DFT results

## ZnLuNO (space group Pmma)
PBEsol results
remark: doubtful
mean electronic relative permittivity: 5.920
long-wavelength refractive index (mean over directions): 2.433

## Cs2SeF2Br3Cl (space group Fmm2)
PBEsol results
mean electronic relative permittivity: 3.472
long-wavelength refractive index (mean over directions): 1.863